Within HSE06 on r2SCAN geometries, an O atom (bonded to 3 In; 2.46 Å from the defect) at an O vacancy (charge +2; the missing O was bonded to 3 In and 1 Ga; nearest metals In at 2.1 Å, Ga at 2.3 Å, In at 2.5 Å, In at 3.0 Å and Ga at 3.3 Å) in amorphous InGaZnO4 (remark: such values missed their lab check; a learned potential made the glass; includes a lasting rearrangement of the glass) is found to have a nuclear quadrupole coupling constant C_Q of ¹⁷O of 6.84 MHz.
An O atom (bonded to 2 Ga; to 3 Ga without the defect; 1.70 Å from the defect) at interstitial H (charge -1; as a hydroxyl; nearest metals Zn at 2.3 Å, Zn at 2.4 Å, In at 2.5 Å, Ga at 2.6 Å and Ga at 2.8 Å) in amorphous In-Ga-Zn oxide (In:Ga:Zn = 1:1:2) was studied in HSE06 on r2SCAN geometries (remark: such values missed their lab check; a learned potential made the glass; it may ionize in a larger cell; metals trap two of the electrons, and in HSE06 such forms are almost never as stable as charge +1), where its nuclear quadrupole coupling constant C_Q of ¹⁷O equals -4.73 MHz.